[PBEsol+SOC] ordered Sn0.0625Si0.4375Ge0.5 (#111), neutral germanium-on-silicon antisite defect (GeSi) (site 4 of 4), 32 atoms per supercell, pure elements as reference (remark: doubtful: it includes the strain energy of another functional's geometry): formation energy = -0.01 eV
[DFT (r2SCAN)] ordered Si0.5Sn0.5 (#95), (001) slab, hydrogen-terminated film, 8.9 Å thick: electron affinity = 3.60 eV
[N12] La2NbIr4Ge3 (#115), neutral germanium-site vacancy (VGe) (4-fold site), 30 atoms per supercell, pure elements as reference (remark: doubtful: it includes the strain energy of another functional's geometry): formation energy = 3.77 eV
[HISS] Ac2SiBr2, neutral silicon-on-bromine antisite defect (SiBr) in a sheet, supercell of 35 atoms: largest spin moment on one atom = 0.074 μB
[DFT (r2SCAN)] Ag2Cu4Al (R3m), (11-20) surface, 5.5 Å film: surface energy = 1.26 J/m²
[DFT (r2SCAN)] ScAgSe2 (#164): volume = 21.8 Å³ per atom
[PBEsol+DMFT] Nb6MnRh (#200), neutral rhodium-site vacancy (VRh), supercell of 32 atoms: largest lasting moment of a d shell in the paramagnet = 1.204 μB, largest instantaneous moment of a d shell = 2.478 μB
[HSE06+D3(BJ)] TiNbSe (#129), atomically thin sheet, N = 2 layers: theoretical band gap = 0.00 eV
[r²SCAN+rVV10] ThCr2Si2-type RbCo2Se2, (100) slab, 7.6 Å thick film: work function = 3.79 eV
[r²SCAN+rVV10] Mg2LaZn3 (#191), substitutional nickel on the zinc site (NiZn), substitution level 1/18 (remark: doubtful): substitution energy = 0.44 eV
[PBEsol0] ScBiSb2Te6 (Cm), neutral Sb vacancy (site 1 of 2), 30-atom cell (remark: doubtful): net spin moment of the cell = 1 μB, largest spin moment on one atom = 0.122 μB
[DFT (r2SCAN)] Hf2Zr7 (#189): density of states within about 0.4 eV of the Fermi level = 1.024 states/eV per atom